Calculated properties

MnRu2Sb (Fm-3m) by DFT-r2SCAN (remark: without LO-TO splitting) => highest optical phonon frequency at Γ 232 cm^-1
tetragonal PbPtO4 (I41md, no. 109), on the lattice of SnPtO4 by SevenNet-l3i5 (machine-learned potential) (remark: without LO-TO splitting) => highest optical phonon frequency at Γ 715 cm^-1
tetragonal TlCuTe (P4/nmm, no. 129) by rVV10 (remark: without LO-TO splitting) => highest optical phonon frequency at Γ 120 cm^-1
rhombohedral Sb4Se2S (R-3m, no. 166), at 1.5 GPa by r2SCAN+D3(BJ) (remark: without LO-TO splitting) => highest optical phonon frequency at Γ 227 cm^-1
YZrIr2Al (I-4m2), +2.4% uniaxial strain along [001] by DFT-PBEsol (remark: without LO-TO splitting) => highest optical phonon frequency at Γ 347 cm^-1
orthorhombic ZnBiI (Cmcm, no. 63), +1.6% uniaxial strain along [001] by MACE-MPA-0+D3(BJ) (machine-learned potential) (remark: without LO-TO splitting) => highest optical phonon frequency at Γ 170 cm^-1
monoclinic Ba2Nb2O7 (C2/m, no. 12) by DFT-PBEsol (remark: without LO-TO splitting) => highest optical phonon frequency at Γ 880 cm^-1
rhombohedral Au2CuSn (R3m, no. 160), -0.5% biaxial strain in the (10-10) plane by DFT-r2SCAN (remark: without LO-TO splitting) => highest optical phonon frequency at Γ 181 cm^-1
rhombohedral Pb3Sb2S4Te2 (R-3m, no. 166) by r2SCAN+rVV10 (remark: without LO-TO splitting) => highest optical phonon frequency at Γ 241 cm^-1
orthorhombic LaHfC (Pmmn, no. 59) by DFT-PBEsol (remark: without LO-TO splitting) => highest optical phonon frequency at Γ 547 cm^-1
rhombohedral ordered InAs0.8Sb0.2 (R3m, no. 160), at 2 GPa by GAM (remark: without LO-TO splitting) => highest optical phonon frequency at Γ 209 cm^-1
orthorhombic ordered CdSe0.6Te0.4 (Imm2, no. 44) by Stillinger-Weber (force field) (remark: without LO-TO splitting) => highest optical phonon frequency at Γ 247 cm^-1